crystal, symmetry, system, theory, remark, result
Sr3HfTiMnO9, "P3m1, No. 156", lattice parameters set to Ba3HfTiMnO9 values, PBEsol+DMFT, -, largest lasting moment of a d shell in the paramagnet 2.998 μB; largest instantaneous moment of a d shell 3.200 μB
Ti2MoAl3, Cmmm, -, RPA@r2SCAN, -, energy of formation -0.3 eV per atom
Ba2SeH2, I4/mmm, -0.8% uniaxial strain along [100], HSE06, -, "calculated smallest direct gap 2.964 eV; energy relative to the unstrained cell 0.400 meV/atom; uniaxial stress, positive in tension -0.589 GPa"
HfZr2GeS8, C222, -, PBEsol, -, density 4.081 g/cm³; mean distance to the nearest neighbour 2.438 Å; lattice constant a 7.050 Å; lattice constant b 11.37 Å; lattice constant c 7.005 Å; mean distance from the Ge site to its 6 nearest neighbours 2.422 Å
Ga3NSb2, "P3m1, No. 156", -, r2SCAN, -, volume 23 Å³ per atom
MnAl, "P4/mmm, No. 123", "under uniaxial strain of +3% in the [110] direction, other dimensions fixed", OFR2, -, calculated band gap 0.0 eV
CuSiO3, "Pmma, No. 51", (001) in-plane biaxial strain of -2.4%, r2SCAN+D3(BJ), not the ground state, longest distance from Si to its first shell of neighbours 1.650 Å; strain normal to the (001) plane 3.118 %
Cu2MnI4, "Fmm2, No. 42", -, r2SCAN, -, density 5.083 g/cm³; mean distance to the nearest neighbour 2.631 Å; lattice constant a 8.607 Å; lattice constant b 8.615 Å; lattice constant c 12.15 Å; mean distance from the Mn site to its 4 nearest neighbours 2.711 Å
Sc4TiTe3, "Pm-3m, No. 221", -, WC, doubtful, largest spin moment on one atom 0.673 μB
TiRu4Al3, "P4/mmm, No. 123", -, PET-OMat-S (machine-learned potential), -, lowest optical phonon at the zone centre (negative if imaginary) 117.9 cm⁻¹
TaSiC2, "P3m1, No. 156", -, rev-vdW-DF2, -, density of states within about 0.4 eV of the Fermi level 0.325 states/eV per atom
H8N2ClF, "F-43m, No. 216", at p = 2.5 GPa, WC, -, volume 7 Å³ per atom